DFT results

DFT-r2SCAN gives Mn segregated to the coincidence interface between Cu(111) and N-terminated wurtzite AlN(000-1) (energetically preferred site, 0.72 nm² of interface per solute atom, 13:9 surface cells matched at 13.9°, mismatch strain of -2.2% and -2.2% taken up by AlN) (remark: an idealized interface, with no sites tried inside the AlN) a shortest Mn-N distance from the solute of 2.24 Å, a shortest Mn-Cu distance from the solute of 2.53 Å, a shortest Mn-Al distance from the solute of 2.77 Å, a Bader charge of the Mn solute of 1.07 e, a local magnetic moment of the Mn solute from Hirshfeld analysis of 4.18 Bohr magnetons and an atomic volume of the Mn solute (Voronoi) of 13.1 Å3.
DFT-HSE06 predicts that a Si dangling bond (backed by three Si, a model of the Pb1 centre) near the interface of SiO2 on Si(001) under 1.5% biaxial tension (1.1 Å into the Si from interface 1) (remark: one site in one model; this method failed its lab check) has a U_eff (q = 0) of 0.99 eV.
HISS predicts that a V_O + NH complex near the a-Al2O3/a-InGa3Zn2O8 interface (at a depth of 0.3 Å in amorphous InGa3Zn2O8 from interface 1) (remark: one site in one model; includes a wider rearrangement of the stack; a lower structure may be missing; the passivant doesn't stay bonded at the defect; not checked against measurements) has a binding energy with respect to a gas-phase NH radical, positive when bound, with charge q = +2 before and after of 0.16 eV and an energy released on binding a free NH radical with the Fermi level at the top of the amorphous InGa3Zn2O8 valence band of 0.16 eV.
DFT-r2SCAN predicts that one C atom replacing Si in the vicinity of the SiO2/4H-SiC(1-100) interface (2.0 Å inside the 4H-SiC as measured from interface 1, site with 4 bonds to C) (remark: one site in one model; the same calculation in HSE06 missed its lab check) has a defect level (+1/0) above E_V of 4H-SiC of 0.26 eV and a defect level (0/-1) above E_V of 4H-SiC of 2.51 eV.